Calculated properties

The band of the O-H stretch of weakly hydrogen-bonded OH bonded to Si (2 modes per cell) at the reacting site before the step O-H* + O-MoOCl3* → (O)2MoOCl2* + HCl (earlier: MoOCl4 binds at O-H and loses Cl as HCl) on amorphous SiO$_{2}$ surface model (OH coverage = 4.1 nm⁻²) (cell area 1.5 nm²) was studied in GGA-PBEsol (remark: such values missed their lab check in r2SCAN+rVV10; one small patch, and a learned potential made the glass), where its intensity-weighted harmonic frequency ΣI_iω_i/ΣI_i equals 3568 1/cm.